| compound | space group | functional | remark | mixing enthalpy with respect to P6322 SiO<sub>2</sub> and P6322 GeO<sub>2</sub> [meV/atom] |
|---|---|---|---|---|
| SiGeO4 | P63 | GGA-PBE | doubtful: the cell and its end members may not have kept one structure | 12.19 |